{"formula": "NiSi2(0001) surface", "sg": "P-3m1, No. 164", "case": "15.9 Å thick layer", "xc": "SevenNet-l3i5 (machine-learned potential)", "surface energy per unit area [J/m2]": 1.2}
{"formula": "FeMgO2(11-20) surface", "sg": "R-3m, No. 166", "case": "7.4 Å thick layer", "xc": "MACE-MPA-0 (machine-learned potential)", "surface energy per unit area [J/m2]": 1.6}